Computed values

* fcc Rh: TPSS N(E) within ~0.2 eV of EF 1.317 states/eV per atom, average Fermi velocity 6.073 10⁵ m/s